[transition-state theory with Eckart tunneling on ωB97M-V//ωB97X-D3(BJ)] the gas-phase addition MoOCl3 + SiH4 → MoH(SiH3O)Cl3 (remark: not checked against measurements; may be far slower at low pressure): log10 of the fraction of collisions leading to reaction at 100 °C (high-pressure limit) = -14.8, log10 of the fraction of collisions leading to reaction at 200 °C (high-pressure limit) = -12.7, log10 of the fraction of collisions leading to reaction at 300 °C (high-pressure limit) = -11.3, log10 of the fraction of collisions leading to reaction at 400 °C (high-pressure limit) = -10.2
[PBE0-D3(BJ) on r2SCAN+rVV10 geometries] a-Si:H with 10 at.% H (H₁₂Si₁₀₈ model), one HF molecule, bottleneck in one glass model, ring made of 10 silicon atoms, centred 2.02 Å from the nearest unperturbed host atom, closest guest–host contact H–Si at 2.22 Å (remark: not checked against measurements; a learned potential made the glass; bonds of the glass change; for the intact gas, which may also react with the glass; another electronic state may be lower; one of the path's saddles is unconfirmed, so the barrier may be too low): energy barrier for permeation from the gas phase to the highest saddle point on the most favourable path through the glass = 2.51 eV, activation energy for diffusion, from the most stable site to the top of the easiest path through the glass = 2.83 eV
[r2SCAN on r2SCAN+rVV10 geometries] W in place of Hf at the 180° domain wall on (010) in polar orthorhombic (Pca21) HfO2, with the tetragonal pattern reversed and the polar layers in register, which is locally Pbca, charge +2, defect at (0, 0, 0) of the non-polar parent's cell, one defect per 106 Å² of wall, wall moving with oxygen crossing the cation plane (remark: not checked against measurements): clean-wall barrier for an equal wall area = 1.609 eV
[r2SCAN on r2SCAN+rVV10 geometries] bare a-InGaZnO₄ surface, surface O atom (bonded to 2 Zn, and to Cl of the adsorbate; 0.9 Å below the adsorbate-free surface's top heavy atom) beside reacted Cl2 (split into Cl (on Zn) and Cl (on O and Zn)), surface coverage 0.86 nm⁻² (remark: one small patch, and a learned potential made the glass; other products may be lower; less sure, as electrons probably drifted into a level that the hole pulls down): O Bader charge (core-hole state, incl. hole charge) = -0.56 e
[rev-vdW-DF2] CH₃ adsorbed on the Ru(0001) surface at an ethylbenzene precoverage of 1.3 nm⁻², 1.59 nm² cell, PhEt: ethylbenzene (remark: this method missed its lab check on clean surfaces): surface binding energy of the adsorbate, E_b (negative if bound) = -2.30 eV
[B2GP-PLYP-D3(BJ)//ωB97X-D3(BJ)] gas-phase dissociation GaMe3(NH3) → GaMe2(NH3) + CH3 (remark: not checked against measurements): bond dissociation energy (BDE) at 0 K = 3.31 eV
[LAK ΔSCF on r2SCAN geometries] a-InGaZnO (In:Ga:Zn = 5:1:6), In atom (with a share of the trapped electrons; neighbours O at 2.07, 2.13, 2.18 and 2.28 Å; nearest metal Ga at 2.70 Å; 1.83 Å from the defect) at an O vacancy (charge 0; the missing O was bonded to 2 In, 1 Ga and 1 Zn; nearest metals Ga at 1.6 Å, In at 1.8 Å, Zn at 2.3 Å, In at 2.7 Å and In at 3.5 Å) (remark: not checked against measurements; a learned potential made the glass): In 3d XPS binding energy shift vs. the mean over In atoms in the defect-free film = -0.38 eV
[ωB97M-V/SMD//B3LYP-D4] aqueous cleavage of the Si-O bond of Si(OH)3-OCH3 (a cluster model of deposited SiO2) by OH⁻, microsolvated by 3 extra waters, 1 mol/L etchant, associative route (remark: this method missed its lab check): free energy of the pre-reaction complex with respect to the isolated reactants at 25 °C = -10.3 kJ/mol, first transition-state free energy referenced to the reactants at infinite separation (silicon–oxygen bond formation, 25 °C) = 37.3 kJ/mol, Gibbs free energy change for forming the intermediate adduct from the separated reactants at 25 °C = 4.3 kJ/mol, Gibbs free energy of TS2 (Si–O bond cleavage) relative to the separated reactants at 25 °C = 31.4 kJ/mol, Gibbs free energy change from the separated reactants to the product complex at 25 °C = -11.6 kJ/mol
[HSE06 on r2SCAN geometries] a-InGaZnO (In:Ga:Zn = 2:1:2), Zn atom (bonded to 5 O; 3.58 Å from the defect) at interstitial H (charge -1; as H on metal; nearest metals Zn at 1.6 Å, Zn at 1.7 Å, Ga at 2.8 Å, Zn at 3.3 Å and Ga at 3.3 Å) (remark: such values missed their lab check; a learned potential made the glass; usually not the lowest form at this charge): ⁶⁷Zn NQCC (C_Q) = -23.1 MHz
[transition-state theory on rev-vdW-DF2//r2SCAN+rVV10] pristine Co(0001), Mo(C6H6)2 adsorbed, 0.84 nm² surface unit cell, gas-phase pressure of 10 Pa (remark: this method missed its lab check on desorption; a structure isn't fully relaxed; crowded by its periodic images; the adsorbed molecule has a nearly broken bond): log10 θ_mol,eq (fractional, non-reactive) at 250 °C = 0.0
[r2SCAN-D4//ωB97X-D3(BJ)] gas-phase dissociative ionization e⁻ + Hf(OMe) → Hf + OCH3⁺ (rearranged) + 2 e⁻ (remark: not checked against measurements; an atom's spin-orbit lowering may be too small): thermochemical threshold E_th(0 K) = 12.56 eV
[r2SCAN meta-GGA] Si [Fd-3m], ordered alloy with O on 1 of 16 Si sites, neutral Si15O cell of symmetry Imm2, in tension along [111], other stresses relaxed (remark: the cell distorts with no load, and only one orientation of that was followed): lateral strain in the [011̄] direction at 1% elongation = -0.1 %, lateral strain in the [011̄] direction at 2.5% elongation = -0.4 %, lateral strain in the [011̄] direction at 5% elongation = -0.8 %, lateral strain in the [011̄] direction at 7.5% elongation = -1.1 %, lateral strain in the [011̄] direction at 10% elongation = -1.4 %, lateral strain in the [011̄] direction at 12.5% elongation = -1.6 %